Simulation summary

When Ga2Te3 (Cc) is calculated with HSE06 + SOC, the undoped Seebeck coefficient at 600 K is -92 uV/K and the undoped Seebeck coefficient at 900 K is -127 uV/K. When holes in C4H14O6P2Sn (P21/c, monoclinic) is calculated with r2SCAN + SOC (remark: The holes are so heavy that they may hop rather than move in bands, which the calculation assumes), the Seebeck coefficient at 300 K and a carrier concentration of 1e+18 cm⁻³ is 718 uV/K, the Seebeck coefficient at 300 K and a carrier concentration of 1e+19 cm⁻³ is 519 uV/K, the Seebeck coefficient at 300 K and a carrier concentration of 1e+20 cm⁻³ is 320 uV/K and the Seebeck coefficient at 300 K and a carrier concentration of 1e+21 cm⁻³ is 121 uV/K. We ran r2SCAN+rVV10 on bismuthinite (Bi2S3) (Pnma, orthorhombic) and found that its vibrational free energy F_vib at T = 50 K is 28 meV/atom, its vibrational free energy F_vib at T = 100 K is 22 meV/atom, its vibrational free energy F_vib at T = 200 K is -1 meV/atom, its vibrational free energy F_vib at T = 298 K is -36 meV/atom, its vibrational free energy F_vib at T = 600 K is -184 meV/atom and its vibrational free energy F_vib at T = 1000 K is -439 meV/atom. We ran r2SCAN+rVV10 on NaSnN (P63mc, hexagonal) (absolute temperature 300 K) and found that its percentage ratio of third-order to harmonic forces under classical thermal sampling is 19, its percent 4-phonon contribution to τ⁻¹ of heat-carrying phonons is 12 and its Wigner coherence term as a percentage of total κL is 0.00. When Rb6OBr4 (R-3c, rhombohedral) is calculated with r2SCAN and r2SCAN+rVV10, the electronic contribution to the dielectric constant is 2.61, the ionic dielectric constant is 2.83, the optical refractive index is 1.62, the optical anisotropy Δn is 0.007, the reflectivity below the band gap is 0.055 and the αe is 32.8 Å³ per formula unit. When BiCu3S4 (I-42m, tetragonal) is calculated with DFT (r2SCAN) (remark: without LO-TO splitting), the highest Γ-point phonon frequency is 295 cm⁻¹. We ran HSE06 + SOC on holes in kermesite (Sb2OS2) (P-1, triclinic) and found that its Seebeck coefficient at 600 K and a carrier concentration of 1e+18 cm⁻³ is 629 uV/K, its Seebeck coefficient at 600 K and a carrier concentration of 1e+19 cm⁻³ is 431 uV/K, its Seebeck coefficient at 600 K and a carrier concentration of 1e+20 cm⁻³ is 234 uV/K and its Seebeck coefficient at 600 K and a carrier concentration of 1e+21 cm⁻³ is 61 uV/K. When Cu2HgSnTeSe3 (Cm) (at 300 K) is calculated with r2SCAN+rVV10, the median mean free path of heat-carrying phonons is 61 nm, the v_median of heat-carrying phonons is 1.6 km s⁻¹ and the median phonon lifetime (heat-carrying modes) is 33 ps.